First-principles data

compound, symmetry, method, remark, excess enthalpy over a mechanical mixture of F-43m Sc₅AgS₈ and F-43m Sc₅AgSe₈ [meV per atom]
Sc₅AgSe₄S₄, "Imm2, #44", LDA, doubtful: it includes the strain energy of another functional's geometry, 2.190